{"compound": "adsorbate-free Si(100) with buckled Si-Si dimers in a p(2×2) arrangement", "system": "surface Si atom (bonded to 3 Si, and to N of the adsorbate; 0.4 Å below the adsorbate-free surface's top heavy atom; one of 2 alike) beside intact adsorbed Zr(NMe2)4, coverage 0.85 per nm²", "method": "r2SCAN+rVV10", "min. Si-Si bond distance [Å]": 2.34, "largest bonded Si–Si distance [Å]": 2.40, "Si–N(ads) bond length [Å]": 1.84}